Calculated properties

At the r²SCAN+rVV10 level, C15H10BrClO [#2] shows a m_e* of 6.00 mₑ.
According to r²SCAN, SrBi6O4(PO4)4 [#2] has a m_e* of 1.70 mₑ.